{"formula": "gas-phase dissociative ionization e⁻ + SnCl2(NMe3) → SnCl2⁺ + NMe3 + 2 e⁻", "xc": "r²SCAN-D4//ωB97X-D3(BJ)", "remark": "not checked against measurements", "thermochemical reaction threshold ΔE(0 K) [eV]": 10.98}